Simulation summary

With r2SCAN+rVV10, we obtain for Bi₃CaIn₂ (C2/c) an average net Bader charge per Ca atom of 1.34 e, an average net Bader charge per In atom of 0.11 e and an average net Bader charge per Bi atom of -0.52 e.
Calculations on C₁₀H₁₄CoN₄O₈ (P1̄) with r2SCAN+rVV10 yield an average net Bader charge per Co atom of 1.42 e, an average net Bader charge per C atom of 0.81 e, an average net Bader charge per O atom of -1.26 e, an average net Bader charge per N atom of -1.33 e and an average net Bader charge per H atom of 0.42 e.